Computed values

crystal, system, functional, saddle-point distance R(P···As) of the bond formed in the reaction [Å], saddle-point distance R(H···As) of the bond formed in the reaction [Å], saddle-point distance R(P···H) of the bond broken in the reaction [Å], lower bound on the imaginary frequency of the transition state [1/cm]
clean AlAs(001)-c(4×4)β, "reaction PH3(g) → PH2* + H* (dissociative adsorption) at the two atoms of one dimer (bare As and bare As), the dimer is the middle one of its block, 1.28 nm² cell", r2SCAN+rVV10, 2.55, 1.66, 1.90, 742